{"formula": "Cd2HgTe2Se", "sg": "Cmc2_1", "xc": "r²SCAN+rVV10", "V/N [Å³ per atom]": 33}